Compound  Case  Functional  Remark  log10 of the equilibrium fractional coverage by the intact molecule at 250 °C, ignoring reactions
methyl-terminated amorphous SiO2 with residual OH (2.8 Si-CH3 and 1.4 OH per nm²), a model of SiOCH  bis(cyclopentadienyl)nickel adsorbed on a full inhibitor layer of (dimethylamino)trimethylsilane (bound by SiMe3(NMe2) + H* → SiC3H9* + C2H7N; 0.7 per nm²), A = 1.45 nm², P = 10 Pa  transition-state theory on r2SCAN+rVV10  not checked against measurements; one patch of a glass that a learned potential made; the slab may have a lower form; with estimated vibrations  -7.5